Simulation summary

* PtPdSi₂ in Pmc2₁, no. 26: PBE lattice parameter a 3.553 angstrom, lattice parameter b 6.093 angstrom, c-axis lattice parameter 5.642 angstrom, crystal density 9.725 g/cc, mean NN distance 2.451 angstrom, minimum atomic pair distance r_min 2.434 angstrom
* Rh₂Sn in Pnma, no. 62: PBEsol electronic DOS in a window of about ±0.4 eV centered on the Fermi energy 0.729 states/eV per atom
* HfTi₂Fe(110) surface in P4/mmm, no. 123, 8.4 Å film: LDA (remark: doubtful) mean NN distance 2.493 angstrom, slab thickness between the outermost nuclei 6.285 angstrom, minimum atomic pair distance r_min 2.337 angstrom
* Bi₂Se₂Te, neutral antisite Se on the Te sublattice (Se_Te) in a sheet, 35-atom cell: PBEsol theoretical widest DOS gap near the Fermi level EF 0.943 eV, theoretical HOMO-LUMO gap 0.943 eV
* TiMoN2 in P-3m1, Sn substituting for Ti, 1 in 9: PBEsol electronic DOS in a window of about ±0.4 eV centered on the Fermi energy 0.357 states/eV per atom
* IrSi, thin (100)-oriented layer, about 8 Å thick, with Cu for the outermost Si: optB86b-vdW electronic DOS in a window of about ±0.2 eV centered on the Fermi energy 0.645 states/eV per atom
* ordered InTe₀.₅Se₀.₅ in P4/mmm, no. 123: SevenNet-0 (machine-learned potential) GH 12.09 GPa, modulus of elasticity (Hill average) 33.17 GPa, elastic stiffness c11 57.82 GPa, elastic stiffness c12 42.06 GPa, elastic stiffness c13 27.91 GPa, elastic stiffness c33 75.91 GPa
* CoNi₂Si₆(100) surface in Immm, no. 71, 5.7 Å film: LDA theoretical electronic band gap 0.00 eV
* MoGeSi in I4mm: optB88-vdW (remark: doubtful: it includes the strain energy of another functional's geometry) ΔHf -0.07 eV atom⁻¹
* Ta, thin (111)-oriented layer, about 10 Å thick, with W for the outermost Ta: PBE mean NN distance 2.684 angstrom, vertical distance between the top and bottom atoms 7.796 angstrom, distance from a substituted site to the nearest host atom in the film 2.500 angstrom
* In₂AlAs₃(100) surface in I4̄m2, no. 119, 10.5 Å film: HSEsol theoretical Eg (direct) 1.546 eV
* ordered In₀.₅Ga₀.₅N(112̄0) surface in R3m, no. 160, 10.2 Å film: PW91 electron affinity χ 4.53 eV